Pb(PF6)Br [P1] / DFT (r2SCAN) / ΔE(VB1–VB2): 0.35 eV